Simulation summary

compound; system; functional; remark; avg. Ru-H bond length, deposit–substrate [Å]
hcp Ru(0001) with an ordered adlayer of one H atom per primitive surface cell; primitive surface cell; r2SCAN; the layer's order was imposed; 1.87